First-principles data

When the ligand transfer F* + Sn(acac)2 → acac* + SnF(acac), which hands acac to a top Zr atom (originally bonded to 5 F and 3 O) on fluorinated (-111)-oriented slab of monoclinic ZrO2 with 18.0 × 10¹⁴ fluorine atoms per cm² (1.33 nm² cell) is calculated with r2SCAN+rVV10 (remark: the starting site has a lower form; the surface is metastable, as it has a lower form), the zero-point energy correction to the pre-reaction adsorption energy is 0 eV and the difference in zero-point vibrational energy between the separated products and the separated reactants is 0.00 eV.
We ran DD-r2SCAN on B at an interstitial site in diamond cubic Si (Fd-3m, cubic) (in its lowest form at each charge) and found that its relaxation volume in charge state +1 with the Fermi level at the valence band maximum is -3.4 Å^3, its V_rel (q = +1, EF = CBM) is -6.1 Å^3, its biaxial strain coefficient of the formation energy ((001) plane, tensile strain positive) in charge state +1, Fermi energy at the valence-band maximum is 27 meV/%, its rate of change of the formation energy with uniaxial-stress tensile strain along [110], q = +1, Fermi energy at the valence band edge, lowest value over orientations is 3 meV/% and its maximum strain derivative of the defect formation energy over orientations, uniaxial tension along [110], charge state +1, Fermi level at the VBM is 22 meV/%.
We ran harmonic transition-state theory on optB88-vdW//rev-vdW-DF2 on the reaction chain-C6* → CCCCC* + C* on Ir(211) (chain-C6: a chain of bare carbon atoms) (remark: the same calculation in rev-vdW-DF2 missed its lab check on barriers; a much lower path may exist) and found that its log10 k_fwd (s⁻¹) at 200 °C is 3.8, its log10 k_fwd (s⁻¹) at 300 °C is 5.6, its log10 k_fwd (s⁻¹) at 400 °C is 6.9 and its lg(k_rev/s⁻¹) at 300 °C, site-normalised, unit coverages is -1.9.
When a single Ta adatom on a free monolayer of MoS2, with one top S in 16 missing (unreacted with the surface) is calculated with r2SCAN+rVV10 (remark: this method missed its lab check), the −E_ads, relative to the free atom (positive for stable adsorption) is 6.28 eV.
When RbAg5Se3 (P4/nbm, tetragonal) (r2SCAN structure) is calculated with hybrid DFT (HSE06) (remark: its Fermi surface is small, so slight doping could change this greatly), the a-axis ρ₀λ figure of merit in the constant-mean-free-path approximation is 2410 ×10⁻¹⁶ Ω m², the ρ₀λ product along c (constant mean free path approximation) is 3780 ×10⁻¹⁶ Ω m² and the ratio λ/⟨σ⟩ of mean free path to direction-averaged conductivity (constant λ) is 2740 ×10⁻¹⁶ Ω m².
We ran DFT (r2SCAN) on W dissolved in TiN (Fm-3m, cubic) (rich limits set by the pure elements or spontaneous vacancies, ignoring other compounds) (remark: not checked against measurements) and found that its Ti-rich equilibrium activation enthalpy of interstitial diffusion, with its most stable site as the zero of energy is 10.20 eV and its N-rich equilibrium activation enthalpy of interstitial diffusion, with its most stable site as the zero of energy is 12.41 eV.
We ran PBE0-D3(BJ)/SMD//B3LYP-D4 on the aqueous cleavage of the Ga-As bond of GaCl2(H2O)-AsH2 (a cluster model of GaAs) by H3PO4 (3 further explicit waters, etchant at 1 mol/L, a path on which the metal first binds the new group) (remark: this method missed its lab check; includes the metal's uptake of water; the metal may hold too few waters) and found that its relative Gibbs energy of the post-reaction complex (25 °C, separated reactants as zero) is -8.2 kJ mol⁻¹.
When a surface O atom (bonded to Si, and to Zr of the adsorbate; 0.3 Å below the adsorbate-free surface's top heavy atom) beside the adsorbed product of the step O-ZrCl3* + NH3 → O-ZrCl2(NH2)* + HCl (earlier: ZrCl4 binds at O-H and loses Cl as HCl) on α-cristobalite SiO2(101) with 4.9 single silanols per nm² (coverage 0.61 per nm²) is calculated with r2SCAN on r2SCAN+rVV10 geometries (remark: the product may have lower forms), the ground-state q_Bader(O) is -1.45 e and the O Bader charge (core-hole state, incl. hole charge) is -0.84 e.
When the Si–O bond-breaking step in the wet etching of SiO2 (modeled by the Si(OH)F2-OSiH3 cluster) by aqueous HF with acetic acid (3 further explicit waters, etchant at 1 mol/L, its parts already together, associative path) is calculated with ωB97M-V/SMD//B3LYP-D4 (remark: this method missed its lab check), the Δ‡G at 25 °C (greatest increase from the reactants or any preceding local minimum) is 37.4 kJ mol⁻¹ and the lg(k/s⁻¹) per bond from Eyring theory at 25 °C and c(preassociated etchant) = 1 mol/L is 6.2.
We ran r2SCAN+rVV10//rev-vdW-DF2 on the reaction AlH2F* → AlH2* + F* on Mo(110) (remark: this method puts whole depositions too far uphill) and found that its reaction energy relative to isolated adsorbed species, without coadsorbate interactions is 0.78 eV.
When gaseous GeCl3(NEt2)⁺ (doublet, cation of: trichloro(diethylamino)germane) is calculated with ωB97X-D3(BJ) (remark: the ion is at best metastable), the distance from the germanium centre to a ligand chlorine atom is 2.087 Å, the R_Ge–N is 1.929 Å, the smallest Cl–Ge–Cl bond angle is 113 deg, the ∠(Cl–Ge–Cl)_max is 114 deg, the smallest Cl–Ge–N valence angle is 103 deg and the maximum bond angle θ(Cl-Ge-N) is 107 deg.
When cubic SiC (3C, F-43m) doped with 7.6×10²⁰ cm⁻³ As (1.56% of the Si sites) (periodic array of neutral dopants, at the undoped r2SCAN lattice, no spin-orbit coupling) is calculated with TASK on r2SCAN geometries (remark: the same calculation in HSE06 missed its lab check), the calculated doping-induced band gap change between the host-like band edges is -0.025 eV.
When the dissociation of adsorbed CCHCHCHCC into adsorbed CHCHCHC and C2 on the Al-terminated RuAl(100) surface is calculated with rev-vdW-DF2, the C–C distance at the transition state (breaking bond) is 2.27 Å, the absolute value of the transition-state imaginary frequency, frozen slab is 246 cm⁻¹, the Q_ads^TS (Bader, net) is -3.95 e and the ΔZPE‡ (forward) is -0.07 eV.
When an O atom (bonded to 3 In and 1 Zn at 1.98 to 2.27 Å) in amorphous In-Ga-Zn oxide (In:Ga:Zn = 3:1:1) (defect-free, quenched sample 4) is calculated with HSE06 on r2SCAN geometries (remark: such values missed their lab check; a learned potential made the glass), the ¹⁷O NMR quadrupolar coupling parameter C_Q is 1.79 MHz.
We ran DFT (PBEsol) on the Ruddlesden-Popper phase Ba3Hf2O7 ((001) film at +2% biaxial strain, space group Cmcm, the ideal Ruddlesden-Popper cell's axes a ≤ b) (remark: the same calculation in PBEsol on the r2SCAN+rVV10 structure missed its lab check; functionals give different space groups) and found that its ion-clamped dielectric constant in the a direction is 4.49, its ε∞ (E ∥ b) is 4.49 and its ε∞ (E ∥ c) is 4.58.
We ran r2SCAN+rVV10 on arsenic atom replacing tellurium in a free-standing 2H-MoTe2 monolayer (remark: a lower bound, as the guest's own compounds aren't counted; not checked against measurements) and found that its defect formation energy in the neutral charge state, Mo-rich limit, elemental solid As reference is 0.59 eV and its defect formation energy in the neutral charge state, Te-rich limit, elemental solid As reference is 0.92 eV.
We ran harmonic transition-state theory on RPBE//rev-vdW-DF2 on the reaction cyclo[CH(CH(CH3)2)CH2CH2CH(CH3)CH2CH2]* → cyclo[C(CH(CH3)2)CH2CH2CH(CH3)CH2CH2]* + H* on Ru(0001) and found that its lg(k_rev/s⁻¹) at 300 °C, site-normalised, unit coverages is 8.6 and its log10 of the reactive sticking coefficient at 300 °C is -20.8.
When an O atom (neighbours Ga at 1.80 Å (which has 4 O), In at 2.09 Å (5 O), In at 2.23 Å (6 O); 2.73 Å from the defect) at an O vacancy holding two H (charge 0; as two H on metals; the missing O was bonded to 2 In and 1 Zn; nearest metals In at 2.0 Å, Zn at 2.1 Å, In at 2.1 Å, Zn at 3.6 Å and Zn at 3.6 Å) in low-density a-InGaZnO4 (ρ = 5.53 g/cm³) is calculated with DFT (r2SCAN) (remark: such values missed their lab check; a learned potential made the glass), the ¹⁷O NMR quadrupolar coupling parameter C_Q is 4.09 MHz and the quadrupolar asymmetry is 0.69.
We ran DD-PBE0 on HSE06 geometries on Fe at an interstitial site in zinc blende Si0.5Ge0.5 (an ordered alloy, charge +1, spin 3/2, about C3v symmetry, nucleus: Si with 4 Ge at 2.40 Å, 4.58 Å from the atom with the most spin, mean of 6 alike) (remark: the isotropic part lacks core polarization) and found that its isotropic hyperfine constant a(²⁹Si) is -1.67 MHz and its ²⁹Si anisotropic hyperfine parameter b (with A∥ = a + 2b) is -0.35 MHz.
When the gas-phase dissociation MoO2(OEt)⁺ → MoO(OEt) + O⁺ is calculated with ωB97M-V//ωB97X-D3(BJ) (remark: not checked against measurements), the dissociation energy at 0 K is 11.38 eV.
We ran r2SCAN on r2SCAN+rVV10 geometries on La_Al at the 180° (21-30) domain wall in wurtzite AlN (an IDB* with a kink every 2½ cells, whose step moves those kinks, charge 0, one defect per 82 Å² of wall) (remark: not checked against measurements; a deeper place may be missing) and found that its defect–domain-wall binding energy (positive = attractive) is 0.082 eV.
We ran ωB97M-V/SMD//B3LYP-D4 with no outer waters and a literature proton hydration energy on the aqueous equilibrium [Ga(C5H7O2)(H2O)4]²⁺ ⇌ [Ga(C5H7O2)(OH)(H2O)3]⁺ + H⁺ (ligand, in any protonation state: acetylacetonate) (remark: this method missed its lab check; the method's mean absolute error on like measurements is 4.1 log units) and found that its −log Ka at 25 °C is -1.7 and its ΔG°_rxn(25 °C) is -9.9 kJ mol⁻¹.
We ran r2SCAN+rVV10 on N-site Au substitutional in a freestanding hexagonal BN sheet (remark: a lower bound, as the guest's own compounds aren't counted; not checked against measurements) and found that its defect formation energy in the neutral charge state, B-rich limit, bulk fcc Au as the Au reservoir is 5.46 eV and its defect formation energy in the neutral charge state, N-rich limit, bulk fcc Au as the Au reservoir is 8.14 eV.
We ran rev-vdW-DF2//r2SCAN+rVV10 on the reaction Hf(NMe2)4 → C8H23HfN4* + H* (by C-H scission; Hf(NMe2)4 = tetrakis(dimethylamido)hafnium) at a full inhibitor layer of acetylacetone (enol) (bound by Hacac → C5H7O2* + ½ H2; 2.7 per nm²), less one molecule per cell, on clean Cu(111) surface (1.48 nm² cell) (remark: not checked against measurements; the inhibitors move aside, over an unknown barrier) and found that its apparent activation energy relative to the separated reactants is 0.11 eV and its ETS − EIS, with the adsorbed state as initial state (IS) is 0.90 eV.